Simulation summary

We ran transition-state theory on r²SCAN+rVV10 on methoxo(methyl)bis(methylcyclopentadienyl)hafnium adsorbed on a full inhibitor layer of butanethiol (bound by BuSH → C4H9S* + ½ H2; 6.1 per nm²) on pristine W(110) (10 Pa gas pressure, 1.48 nm² cell) (remark: not checked against measurements; with estimated vibrations) and found that its log10(equilibrium coverage) of the molecularly adsorbed species at 250 °C, as a fraction of sites and with reactions neglected is -10.3.
When (cyclopentadienyl)trimethoxohafnium adsorbed on a full inhibitor layer of aniline (bound by aniline + OH* → C6H6N* + H2O; 4.2 per nm²) on amorphous HfO2 with 6.7 OH per nm² (1.19 nm² cell, gas at 10 Pa) is calculated with transition-state theory on HSE06-D3(BJ)//r²SCAN+rVV10 (remark: not checked against measurements; one patch of a glass that a learned potential made; with estimated vibrations), the log10(equilibrium coverage) of the molecularly adsorbed species at 250 °C, as a fraction of sites and with reactions neglected is -8.2.
When bis(ethylcyclopentadienyl)ruthenium adsorbed on a full inhibitor layer of octylphosphonic acid (bound by OctPO3H2 + OH* → PC8H18O3* + H2O; 4.1 per nm²), less one molecule per cell, on amorphous SiO2 with 4.1 OH per nm² (1.45 nm² cell, gas at 10 Pa) is calculated with transition-state theory on r²SCAN+rVV10 (remark: not checked against measurements; one patch of a glass that a learned potential made; the reference layer relaxed to a lower form; the slab has a lower form; with estimated vibrations), the log10(equilibrium coverage) of the molecularly adsorbed species at 250 °C, as a fraction of sites and with reactions neglected is -8.1.
When RuO4 adsorbed on a full inhibitor layer of butanoic acid (bound by nPrCOOH → C4H7O2* + ½ H2; 6.3 per nm²), less one molecule per cell, on pristine Ru(0001) (10 Pa gas pressure, 1.57 nm² cell) is calculated with transition-state theory on rev-vdW-DF2//r²SCAN+rVV10 (remark: not checked against measurements; it binds more strongly between the inhibitors; the adsorbed precursor is ionized, so this holds only at about one per cell; with estimated vibrations), the log10(equilibrium coverage) of the molecularly adsorbed species at 250 °C, as a fraction of sites and with reactions neglected is -4.5.
When dicarbonyl(cyclopentadienyl)(ethyl)ruthenium adsorbed on a full inhibitor layer of aniline (bound by aniline → C6H6N* + ½ H2; 4.5 per nm²) on clean TiN (100) facet (10 Pa gas pressure, 1.78 nm² cell) is calculated with transition-state theory on optB88-vdW//r²SCAN+rVV10 (remark: not checked against measurements; with estimated vibrations), the log10(equilibrium coverage) of the molecularly adsorbed species at 250 °C, as a fraction of sites and with reactions neglected is -9.0.